Simulation summary

Sn-119 Mossbauer data on InLa2Pd3Sn4 (P-4m2, no. 115) was studied in DFT-r2SCAN, where its average isomer shift relative to CaSnO3 or SnO2 equals 1.78 mm/s. Within DFT-r2SCAN, Cr2Cs3HO8 (C2/c, no. 15) is found to have an electron effective mass of 9.20 m0.